First-principles data

gallium zinc oxide (amorphous, 5 Ga per 1 Zn), Ga atom (neighbours O at 1.81, 1.84, 1.86 and 1.86 Å; nearest metal Ga at 2.99 Å; 4.68 Å from the defect) at an O vacancy holding one H (charge 0; as H on metal; the missing O was bonded to 3 Ga; nearest metals Ga at 2.0 Å, Ga at 2.0 Å, Ga at 2.1 Å, Ga at 3.2 Å and Ga at 3.4 Å) by HSE06 on r2SCAN geometries (remark: not checked against measurements; a learned potential made the glass; it may ionize in a larger cell; this method's Ga and In couplings were 30 to 70% too small in two measured radicals; the isotropic part lacks core polarization; this form is never the stable one in HSE06) -> ⁶⁹Ga isotropic HFC constant 176 MHz, ⁶⁹Ga hyperfine tensor eigenvalue closest to zero 172 MHz, principal ⁶⁹Ga HFCC (middle in magnitude) 173 MHz, ⁶⁹Ga HFC tensor principal value of greatest magnitude 183 MHz
a-Ga₂O₃, Ga atom (neighbours O at 1.83, 1.84, 1.85 and 1.92 Å; nearest metal Ga at 2.82 Å; 7.32 Å from the defect) at an O vacancy holding one H (charge 0; as H on metal; the missing O was bonded to 3 Ga; nearest metals Ga at 1.8 Å, Ga at 2.3 Å, Ga at 2.8 Å, Ga at 3.1 Å and Ga at 3.6 Å) by HSE06 on r2SCAN geometries (remark: not checked against measurements; a learned potential made the glass; this method's Ga and In couplings were 30 to 70% too small in two measured radicals; the isotropic part lacks core polarization; this form is never the stable one in HSE06) -> ⁶⁹Ga isotropic HFC constant 58.0 MHz, ⁶⁹Ga hyperfine tensor eigenvalue closest to zero 56.6 MHz, principal ⁶⁹Ga HFCC (middle in magnitude) 56.8 MHz, ⁶⁹Ga HFC tensor principal value of greatest magnitude 60.5 MHz
a-InGaZnO₄ model prepared by cooling at 270 K/ps, Ga atom (neighbours O at 1.83, 1.84, 1.84 and 1.88 Å; nearest metal Ga at 2.77 Å; 2.72 Å from the defect) at an O vacancy holding one H (charge 0; as H on metal; the missing O was bonded to 2 In and 2 Zn; nearest metals Zn at 1.7 Å, Zn at 1.8 Å, Ga at 2.7 Å, In at 2.7 Å and Ga at 3.3 Å) by LAK on r2SCAN geometries (remark: not checked against measurements; a learned potential made the glass; it may ionize in a larger cell; the isotropic part lacks core polarization; this form is never the stable one in HSE06) -> ⁶⁹Ga isotropic HFC constant 98.0 MHz, ⁶⁹Ga hyperfine tensor eigenvalue closest to zero 94.0 MHz, principal ⁶⁹Ga HFCC (middle in magnitude) 94.0 MHz, ⁶⁹Ga HFC tensor principal value of greatest magnitude 107 MHz
amorphous indium gallium zinc oxide with an atomic ratio of In:Ga:Zn = 4:2:3, Ga atom (neighbours O at 1.88 and 1.90 Å; H at 1.62 Å; nearest metal Zn at 3.07 Å; 1.62 Å from the defect) with the most spin in its sphere at an O vacancy with one H 2.8 Å away (charge 0; as H on metal; the missing O was bonded to 2 In and 1 Ga; the metals nearest to the vacant site are Ga at 1.8 Å, Ga at 2.3 Å, In at 2.4 Å, Zn at 2.5 Å and In at 2.9 Å) by HSE06 on r2SCAN geometries (remark: not checked against measurements; a learned potential made the glass; it may ionize in a larger cell; this method's Ga and In couplings were 30 to 70% too small in two measured radicals; the isotropic part lacks core polarization; this form is never the stable one in HSE06) -> ⁶⁹Ga isotropic HFC constant 2502 MHz, ⁶⁹Ga hyperfine tensor eigenvalue closest to zero 2418 MHz, principal ⁶⁹Ga HFCC (middle in magnitude) 2425 MHz, ⁶⁹Ga HFC tensor principal value of greatest magnitude 2662 MHz